Calculated properties

RPBE//rev-vdW-DF2 gives Rh(C2H4) on Al/Rh-terminated RhAl(110) with 4.0 preadsorbed Al(CH3) per nm² (1.01 nm² cell) (remark: the same calculation in rev-vdW-DF2 missed its lab check on clean surfaces) a formation energy referenced to solid Rh and gas-phase CH4 and H2 of 1.59 eV and an E_ads − E_ads(clean surface), positive if weaker of -0.74 eV.
optB88-vdW//rev-vdW-DF2 predicts that CH2CH2OH adsorbed on Ru(0001) precovered with 9.8 CO per nm² (1.02 nm² cell) (remark: the same calculation in rev-vdW-DF2 missed its lab check on clean surfaces) has a formation energy w.r.t. CH4(g) + H2O(g) + H2(g) of 1.14 eV and an E_ads − E_ads(clean surface), positive if weaker of -0.08 eV.
r2SCAN+rVV10//rev-vdW-DF2 gives cyclo[C(CH3)CH2CH2CH2CH2]* on Rh(100) (remark: the same calculation in rev-vdW-DF2 missed its lab check) an energy of formation from CH4(g) and H2(g) of 4.01 eV.
HSE06 gives H interstitial near the Si(001) interface with Si4O5N2 (1.3 Å into the Si from interface 1, bonded to 1 N at charge +1, bonded to 1 Si at charge -1, Fermi level at the VBM of Si, against H2 molecules) (remark: one site in one model; its rebonding leaves an atom further out short of a bond; not checked against measurements) a defect formation energy in charge state 0 of 1.26 eV.